Simulation summary

A vacancy of S in zinc-blende ZnS (F-43m) (net spin 0 μB at charge +2 and 1 μB at charge +1) was studied in HSE06 + one-dimensional multiphonon theory (remark: one charge is never the lowest (negative U); from an extrapolated curve; other routes probably dominate; such values missed their lab check badly, and real capture can be far faster), where its direct multiphonon capture cross-section at 300 K (hole capture at charge +1) equals 5e-24 cm², its direct multiphonon capture cross-section at 450 K (hole capture at charge +1) equals 8e-23 cm², its direct multiphonon capture coefficient at 300 K (hole capture at charge +1) equals 5.7e-17 cm³/s and its activation energy of the capture cross-section near 300 K (hole capture at charge +1) equals 0.20 eV.

an In vacancy near the Al2O3/cation-terminated In0.5Ga0.5As(001) interface (3.3 Å into the In0.5Ga0.5As from interface 2, the lower cation-terminated (001) face of In0.5Ga0.5As against Al2O3, at a site bonded to 4 As, Fermi level at the VBM of In0.5Ga0.5As, against tetragonal In) was studied in HSE06 (remark: one site in one model; the defect moves or rebonds away from this site; a hybrid's energy for a metal is a doubtful reference; not checked against measurements), where its formation energy (charge +2) equals 2.44 eV and its formation energy (charge +1) equals 2.03 eV.

the aqueous oxidation of the Si-H bond of SiH2(SiH3)-H (a cluster model of silicon) by H2O2 with HF (1 mol dm⁻³ preassociated etchant, 3 further water molecules treated explicitly, oxidation in more than one elementary step) was studied in ωB97M-V/SMD//B3LYP-D4 (remark: this method missed its lab check), where its Gibbs energy barrier at 25 °C (largest rise from the reactants or any minimum reached first) equals 140.6 kJ/mol and its log10 of the Eyring rate per bond in s⁻¹ (25 °C, 1 mol/L of preassociated etchant) equals -11.8.

Pt_i diffusion in Ta2C (ditantalum carbide) (P-3m1, No. 164) was studied in optB86b-vdW on r2SCAN geometries (remark: not checked against measurements; a lower path may be missing), where its migration barrier (within the (001) plane) equals 3.53 eV, its upper bound on the migration barrier (in all three dimensions) equals 3.86 eV and its solution energy at the highest saddle (against bulk Pt) equals 8.52 eV.

AlH(CH3)2 adsorbed on Al/Ni-terminated NiAl(110) precovered with 3.0 Me-amd per nm² (1.64 nm² cell, Me-amd: N,N'-dimethylacetamidinate) was studied in r2SCAN+rVV10//rev-vdW-DF2 (remark: a rough estimate, and no saddle), where its energy to press the molecule through the layer, relative to the gas equals 0.05 eV.

An In atom (bonded to 5 O; 2.52 Å from the defect) at interstitial H (charge +1; as a hydroxyl; nearest metals Ga at 2.3 Å, In at 2.5 Å, In at 2.5 Å, Ga at 2.6 Å and Ga at 2.8 Å) in amorphous indium gallium zinc oxide with an atomic ratio of In:Ga:Zn = 1:4:1 was studied in HSE06 on r2SCAN geometries (remark: such values missed their lab check, which had only other elements; a learned potential made the glass), where its quadrupole coupling C_Q of ¹¹⁵In equals 216 MHz.

Within r2SCAN, AlAs (aluminium arsenide) (F-43m, No. 216) (under equibiaxial tensile strain in the (100) plane, relaxed along the normal) is found to have a mean in-plane true stress (at 24% biaxial strain) of 14.5 GPa.

oxidation by aqueous H2SO5 of the Si–H bond in SiGe modeled as a SiH(GeH3)2–H cluster (one-step oxidation by 1 molar preassociated etchant with 3 added explicit waters) was studied in PBE0-D3(BJ)/SMD//B3LYP-D4 (remark: this method missed its lab check), where its Gibbs energy of the reactant complex relative to the separated reactants (25 °C) equals 32.1 kJ/mol, its Gibbs energy of the transition state relative to the separated reactants (Si-O forms, H-O forms, Si-H breaks, O-O breaks and H transfer, 25 °C) equals 101.2 kJ/mol and its Gibbs energy of the product complex relative to the separated reactants (25 °C) equals -396.2 kJ/mol.